At the DFT-r2SCAN level, SnInCa2 [P2_1/m] shows a stiffness matrix element C46 of 1.5 GPa.
According to DFT-r2SCAN, GaNiZrLi [F-43m] has an average volume per atom of 14.0 Å³ per atom.